Calculated properties

Formula  Functional  Result
P hopping along Si³⁺-O-Si³⁺ at a Si(110)/SiO2 interface, model C (across 19: Si-O-Si 138°)  r²SCAN (VASP, on a learned potential's structure, mesh: 2)  reaction energy of the hop -0.03 eV
B hopping along O-Si⁴⁺-O at a thick rough Si(001)/SiO2 interface, model C (around 34: Si-O-Si 150° and 149°) with charge +1  HSE06 (CP2K, on relaxed structures, arrangements: 3)  reaction energy of the hop -1.55 eV
S hopping along Si¹⁺-O-Si²⁺ at a Si(001)/SiO2 interface, model A (across 13: Si-O-Si 141°)  r²SCAN (VASP, relaxed, arrangements: 3)  reaction energy of the hop 0.380 eV
Si(001)/SiO₂ interfacial Pb hop (path Si(0)-Ge-O, Si(3+) replaced by Ge, model A, entry #1, Si-Si 2.39 Å, Si-O-Si 118 deg, strain +2.5%)  HSE06 (CP2K, on a learned potential's structure, mesh: 2)  reaction energy of the hop -1.08 eV
Si hopping along Si³⁺-Ge(for Si³⁺)-O in amorphous SiO2 with an oxygen vacancy (entry 6: Si-Si 2.32 Å, Si-O-Si 155°) at -2.2% strain  r²SCAN (VASP, relaxed, arrangements: 3, force limit: 0.015)  reaction energy of the hop -0.900 eV
Te migration at the Si(001)/SiO₂ interface along O-Si⁴⁺-AlH (AlH replacing O, model B, site 30, Si-O-Si angles 153° and 157°)  PET-MAD (a learned potential)  reaction energy of the hop -2.24 eV; migration barrier Em 0.16 eV
C atom moving along O-Si⁴⁺-O around site no. 8 (Si-O-Si bridges of 129° and 153°) at the interface between Si(110) and SiO₂ in structural model A under a strain of +4.0%  r²SCAN (CP2K, on a learned potential's structure)  reaction energy of the hop -0.640 eV
As hopping along Si⁰-Si²⁺-O at a Si(001)/SiO2 interface, model A (entry 32: Si-Si 2.36 Å, Si-O-Si 142°) at -1.2% strain  r²SCAN (VASP, relaxed, arrangements: 3, repeats: 2x1x1, spin orbit: False)  reaction energy of the hop 0.190 eV
Ge hopping along Si⁰-Si³⁺-O at a Si(001)/SiO2 interface, model A (entry 1: Si-Si 2.39 Å, Si-O-Si 118°) at +3.2% strain  HSE06  reaction energy of the hop 1.74 eV
S hopping along Si⁴⁺-O-Al(for Si⁴⁺) in amorphous SiO2, model C (across 1: Si-O-Si 109°) at -2.1% strain with charge -1  r²SCAN (CP2K, relaxed, cutoff ry: 1600, force limit: 0.015)  reaction energy of the hop 0.170 eV
Rb migration along the NH–Si⁴⁺–O path (NH replacing O) in amorphous SiO₂ (model A, around site 116, Si–O–Si angles of 154° and 141°)  HSE06  reaction energy of the hop 0.790 eV
Si hopping along Si¹⁺-Si¹⁺-O at a Si(110)/SiO2 interface, model A (entry 61: Si-Si 2.31 Å, Si-O-Si 150°) at -0.1% strain  HSE06 (CP2K, on a learned potential's structure, auxiliary basis: admm-tz2p)  reaction energy of the hop -2.20 eV
O hopping along Si⁰-Si²⁺-O at a Si(001)/SiO2 interface, model A (entry 30: Si-Si 2.39 Å, Si-O-Si 141°) at +3.0% strain  HSE06  reaction energy of the hop 5.03 eV; migration barrier Em 5.49 eV
platinum diffusion via O–Si⁴⁺–O around site 18 in model G of the -0.1%-strained SiO₂/Si(110) interface (∠Si–O–Si = 137° and 153°)  HSE06 (VASP, on relaxed structures, cutoff ev: 600, fock grid: Normal, force limit: 0.015, mesh: 3)  reaction energy of the hop 1.48 eV
oxygen diffusion step around site 10 (Si–O–Si = 134° and 118°) of (001)Si/SiO₂ interface model A at a strain of +7.0%, following CH₂–Si(IV)–CH₂ with both CH₂ units on O sites  HSE06 (CP2K, on relaxed structures, auxiliary basis: admm-tz2p)  reaction energy of the hop -0.410 eV
Li hopping along O-Si⁴⁺-O at a Si(001)/SiO2 interface, model B (around 22: Si-O-Si 150° and 152°) with charge +1  r²SCAN (CP2K, on a learned potential's structure)  reaction energy of the hop -0.540 eV
Na hop along Si²⁺-O-Si²⁺ at Si(001)/SiO₂ (interface model B, across site 15, ∠Si-O-Si = 143°, q = +1)  r²SCAN (VASP, relaxed, arrangements: 3)  reaction energy of the hop -0.01 eV
As hopping along Ge(for Si³⁺)-NH(for O)-Si⁴⁺ at a Si(111)/SiO2 interface, model A (across 33: Si-O-Si 149°) at -2.5% strain  HSE06 (CP2K, on relaxed structures, auxiliary basis: admm-tz2p)  reaction energy of the hop 1.14 eV
arsenic jump along Se-O-Si(IV), with Se replacing Si(III), across the 131° Si-O-Si linkage no. 6 in model A of the Si(110)–SiO₂ interface  r²SCAN (VASP, relaxed, arrangements: 3, force limit: 0.025, spin orbit: False)  reaction energy of the hop -1.01 eV
Si⁴⁺–O–Si⁴⁺ diffusion path of gallium across site 1 (Si–O–Si = 119°) in a-SiO₂ structure A  HSE06 (CP2K, on relaxed structures, arrangements: 3, mesh: 1, spin orbit: False)  reaction energy of the hop -0.250 eV
O diffusion via the Si³⁺-AlH-Ge path, with AlH on the O site and Ge on the second Si³⁺ site, at the Si(110)/SiO₂ interface (model D, across site 22, ∠Si-O-Si = 145°)  PET-MAD (a learned potential)  reaction energy of the hop 1.97 eV